DFT results

r²SCAN+rVV10 gives monoclinic Tl$_2$PbBr$_4$ (No. 9) a formation energy of -0.99 eV/atom.